Task: estimate the DFT-PBE result for WIr (P4/mmm).
Answer: net spin moment 0.00 μ_B/atom

Task: estimate the VASP (PBE) result for dilute In in Ag (340 °C, −0.5 GPa) (remark: positive pressure is hydrostatic tension).
Answer: exchange barrier 0.392 eV and decimal logarithm of the solute diffusion coefficient in square centimetres per second -13.58

Q: What does DFT (r2SCAN) give for monoclinic Nb3Os2CuSn3(021) (Cc, No. 9) (remark: may be polar)?
A: The surface energy γ is 2.06 J/m^2.

Task: estimate the r²SCAN+rVV10 result for BaUO4 (P-1).
Answer: computed min. direct gap 2.31 eV

Q: What does DFT (r2SCAN) give for Si: the Si(001) surface with 3 Si added, structure 74106b?
A: The E − E_initial is -1.09 eV.

Q: What does r²SCAN+rVV10 give for tetragonal SrSnAs2 (I4/mcm, No. 140)?
A: The cell volume per atom is 25.9 Å3/atom.

Q: What does DFT (r2SCAN) give for hexagonal CaLaSi(11-22) (P63/mmc, No. 194)?
A: The electron work function is 2.63 eV.

Q: What does DFT (r2SCAN) give for ErHS (P4/nmm)?
A: The surface energy weighted by Wulff facet area fractions is 0.69 J/m^2, the largest {hkl} Wulff area fraction is 45 %, the flatness of the equilibrium crystal habit is 2.16, the elongation of the equilibrium crystal shape is 1, the ECS sphericity is 0.82 and the formation energy of a 5 nm nanoparticle is -1.609 eV per atom.